Simulation summary

PtAu4 (I4/m) / PET-OMAD-S (machine-learned potential) / atomic volume: 16 Å³/atom
Sc<sub>3</sub>NbO (scandium niobium oxide) (Pm-3m, no. 221) / r2SCAN+D3(BJ) / atomic volume: 17 Å³/atom
S5 Se1 Sn1 Ti2 (Cm, no. 8) / HSE06 / calculated VBM–CBM gap: 0.9 eV
Cl1 O6 Rb2 Sc1 (Fm-3m, no. 225) / optB88-vdW / atomic volume: 13 Å³/atom
Mo<sub>3</sub>Pt intermetallic (P2/m, no. 10) / r2SCAN / average nearest-neighbor distance at the 14-coordinate Pt site: 2.924 Å
Ru<sub>5</sub>RhAl<sub>6</sub> intermetallic (P4/mmm, no. 123) / PBEsol / ΔE<sub>f</sub>: -0.7 eV/atom
RaSrBr<sub>4</sub> (radium strontium bromide) (R-3m, no. 166), +3% biaxial strain in the (0001) plane / r2SCAN / a: 5.597 Å / cell length c: 25.48 Å / density: 4.564 g cm⁻³ / nearest-neighbor distance averaged over all atoms: 3.235 Å / shortest center-to-vertex distance in the Br coordination polyhedron: 3.112 Å / longest Br bond length in the first coordination shell: 3.936 Å
YSi2 (P6/mmm), +1.2% shear strain between [0001] and [1-100] / SevenNet-0 (machine-learned potential) / E(ε) − E(0): 0.183 meV atom⁻¹ / shearing stress (τ): 0.254 GPa
GaAlSb2 (C2/m) / PET-OMat-S+D3(BJ) (machine-learned potential) / ΔE<sub>f</sub>: 0.0 eV/atom
ZrAgIn<sub>2</sub> intermetallic (P4/mmm, no. 123) / vdW-DF-cx / calculated VBM–CBM gap: 0.0 eV
Na<sub>2</sub>PbHgCl<sub>6</sub> (sodium lead mercury chloride) (R3, no. 146), -0.75% uniaxial strain along [1-100] / LDA / calculated VBM–CBM gap: 2.7 eV
Ge1 Pb5 Sn2 (Cmm2, no. 35) / rev-vdW-DF2 / density of states within about 0.2 eV of the Fermi energy: 0.251 states/eV per atom